Task: estimate the rev-vdW-DF2//r2SCAN+rVV10 result for the reaction O-H* + Hf(OEt)4 → O-Hf(OEt)3* + EtOH (first ligand exchange) on α-cristobalite SiO2(101) with 4.9 single Si-OH groups per nm² (1.63 nm² cell) (remark: r2SCAN+rVV10 missed its lab check on barriers; no saddle was found; the barrier from the intact adsorbed state is unknown).
Answer: overall reaction barrier, maximum energy rise from any state to a subsequent state, including product desorption 0.84 eV

Task: estimate the ωB97M-V//r2SCAN+rVV10 result for the etch step *Hf + *OH + HF(g) + H2O(g) → *Hf-F + H2O(g) + H2O(g) (HF turning OH into H2O, with H2O as the proton's relay) on amorphous HfO2 with 6.7 OH per nm² (1.19 nm² cell) (remark: not checked against measurements; a better way to the gas may need less; one patch of a glass that a learned potential made; the barrier may be largely the molecule's release from another site).
Answer: overall activation energy with desorption included, taken as the largest climb from any state to a later one 1.14 eV

Q: What does BEEF-vdW on rescaled rev-vdW-DF2 geometries give for near-surface diffusion of N away from the bulk in Ni/Si-terminated NiSi(111) (axes b < a < c, the most weakly bound atom of an adsorbed layer of 10.4 N atoms/nm² (8 per cell), with the others left on the surface, from its most stable site 2.15 to 4.3 Å deep to that up to 2.15 Å deep) (remark: not checked against measurements; a whole plane shifted sideways, so it may depend on the slab's size)?
A: The overall barrier height excluding zero-point energy is 0.73 eV.

Task: estimate the rev-vdW-DF2 result for migration of the N atom from a deeper site toward the Si-terminated (111) surface of NiSi2 (2.0 N atoms/nm², from its most stable site up to 2.58 Å deep to that on the surface) (remark: not checked against measurements; a whole plane shifted sideways, so it may depend on the slab's size).
Answer: overall barrier height excluding zero-point energy 0.73 eV, change in the energy barrier on including zero-point energy -0.03 eV and pre-exponential factor k_0 of the rate coefficient at 300 °C 8.4e+12 s⁻¹

Q: What does RPBE//r2SCAN+rVV10 give for the reaction Cl* + SiH3* → SiH3Cl (ligand's removal by a reducing agent's fragment; following SiH3Cl → SiH3* + Cl*; the grafted Si is bonded to three Ru of the surface) on unpassivated Ru(0001) surface (1.01 nm² cell) (remark: not checked against measurements; a higher saddle may lie on the way; other bonds change too)?
A: The overall reaction barrier, maximum energy rise from any state to a subsequent state, including product desorption is 2.51 eV.

Q: What does RPBE on rescaled rev-vdW-DF2 geometries give for outward diffusion of O at the W(110) surface (1.8 O atoms/nm², from its most stable site 2.15 to 4.3 Å deep to that on the surface)?
A: The overall barrier height excluding zero-point energy is 0.58 eV.

Q: What does RPBE//r2SCAN+rVV10 give for the etch step *MoO + *O → MoO2(g) (the Mo is an adatom, and takes O from the terrace) on Mo(110) with a terrace O coverage of 8.0 nm⁻² (1.12 nm² cell) (remark: not checked against measurements; the open-shell product is less sure)?
A: The overall activation energy with desorption included, taken as the largest climb from any state to a later one is 3.33 eV.

Task: estimate the HSE06-D3(BJ)//r2SCAN+rVV10 with a CCSD(T) cluster correction result for the etch step (*Si)2(*SiF)Si• + CCl4(g) → (*Si)2(*SiF)SiCl + CCl3(g) (the dangling bond taking Cl from CCl4) on Si(100)(2×1)-F, one F atop each dimer atom (1.18 nm² cell) (remark: this method missed its lab check on barriers; no saddle was found; semilocal DFT tends to lower or remove radicals' barriers; the barrier from the intact adsorbed state is unknown).
Answer: overall activation energy with desorption included, taken as the largest climb from any state to a later one 0.24 eV

Task: estimate the BEEF-vdW on rescaled rev-vdW-DF2 geometries result for near-surface diffusion of atomic N into the Rh(111) slab (1.8 N atoms/nm², from its most stable site on the surface to that up to 2.15 Å deep).
Answer: overall barrier height excluding zero-point energy 1.38 eV

Q: What does r2SCAN+rVV10 on rescaled rev-vdW-DF2 geometries give for outward migration of carbon at Ir(100) (1.7 C atoms/nm², from its most stable site 2.15 to 4.3 Å deep to that up to 2.15 Å deep) (remark: the real surface reconstructs, unlike this one)?
A: The overall barrier height excluding zero-point energy is 1.87 eV.